formula & case & theory & remark & result \\
\hline
clean Ge(001)-(2×1) & reaction GeH4(g) → GeH3* + H* (dissociative adsorption; GeH3 goes to the Ge atom and H to the Si atom) at the two atoms of one dimer (bare Ge and bare Si), surface supercell of 2.56 nm² & r2SCAN+rVV10 & - & ZPE contribution to the surface reaction barrier E$_{a}$, referenced to the adsorbed reactant -0.04 eV; ΔZPE of the transition state relative to the separated reactants -0.01 eV; ΔZPE_ads before reaction 0.03 eV; zero-point energy correction to the reaction energy from the separated reactants to the product 0.04 eV \\
F-terminated Si(110) (one F per surface Si atom) & etch step (*Si)SiF3 + *Si-F → *Si-*Si + SiF4(g) (SiF4 leaving, with a neighbour's F; once the site has reacted with 2 F2), in-plane cell area of 1.25 nm² & r2SCAN+rVV10 & the saddle covers only a later part of the step & zero-point correction to the activation barrier -0.02 eV \\
α-quartz SiO2(0001) with 9.7 geminal silanols per nm² & etch step (*O)2Si(OH)2 + H2O(g) + H2O(g) → (*O)Si(OH)3 + *OH + H2O(g) (H2O breaking the Si-O back bond, with a second H2O as the proton's relay), 1.44 nm² cell & r2SCAN+rVV10 & - & zero-point contribution to the activation barrier measured from the adsorbed reactant 0.00 eV; ZPE(TS) − ZPE(separated reactants) 0.23 eV; ZPE correction to the coadsorption energy of both molecules before reaction 0.23 eV; vibrational zero-point energy of the separated products relative to that of the separated reactants 0.08 eV \\